| formula | system | method | remark | nuclear quadrupole coupling constant C_Q of ¹⁷O [MHz] | quadrupolar asymmetry |
|---|---|---|---|---|---|
| amorphous InGaZnO4 | O atom (bonded to 2 Ga and 1 Zn; 3.86 Å from the defect) at an O vacancy (charge 0; the missing O was bonded to 1 Ga and 2 Zn; nearest metals Zn at 1.8 Å, Zn at 2.4 Å, Ga at 3.5 Å, Zn at 3.6 Å and Zn at 3.6 Å) | r²SCAN | such values missed their lab check; a learned potential made the glass; it may ionize in a larger cell; includes a lasting rearrangement of the glass | 5.24 | 0.75 |